Computed values

crystal  space group  case  functional  median of the energy distribution of optical transitions [eV]
CdCu2SiSe2Te2  C2  cell parameters taken from Cu2CdSiS2Te2  GGA-PBEsol  3.723